DFT results

SCAN predicts that cubic VRhSb (F-43m, No. 216) (at 5 GPa) has a magnetic moment of 0.33 μB/atom.
optB88-vdW predicts that cubic HfFe5 (F-43m, No. 216) (at 5 GPa) has a magnetic moment of 1.62 μB/atom.
r2SCAN predicts that tetragonal Sc4HfNbCo6 (I4/mmm, No. 139) has a magnetic moment of 0.29 μB/atom.
AM05 predicts that rhombohedral ZrMn3CoCu (R3m, No. 160) has a magnetic moment of 0.21 μB/atom.
vdW-DF-cx gives CrP4 (Immm) a magnetic moment of 0.33 μB/atom.
HSE12 gives hexagonal Mo2Co3Pt (P-6m2, No. 187) a magnetic moment of 1.34 μB/atom.
BLYP predicts that CrTiSi2C4 (P3m1) has a magnetic moment of 0.24 μB/atom.
WC predicts that LiNi2IO6 (R3) has a magnetic moment of 0.00 μB/atom.
PBEsol gives tetragonal MnBeZn2O4 (I-42m, No. 121) a magnetic moment of 0.62 μB/atom.
r2SCAN predicts that monoclinic SrCaTi2F10 (C2, No. 5) has a magnetic moment of 0.14 μB/atom.
PBEsol gives tetragonal Ba2FeAuN (P4/mmm, No. 123) a magnetic moment of 0.07 μB/atom.
PBEsol predicts that orthorhombic PrCoCuB2 (F222, No. 22) has a magnetic moment of 0.49 μB/atom.